Calculations on a 2D form of zinc bromide with r2SCAN yield an electron affinity of 3.17 eV.